Calculated properties

| Compound | System | Theory | Remark | Highest-frequency H vibrational mode (harmonic) [1/cm] | net charge on H by Bader partitioning [e] |
|---|---|---|---|---|---|
| low-density a-InGaZnO4 (4.75 g/cm³) with interstitial H | charge state -1, H bonded to Ga (1.53 Å), closest O 2.40 Å away from H | r2SCAN | a learned potential made the glass; this method's wavenumbers just missed their lab check | 2031 | -0.33 |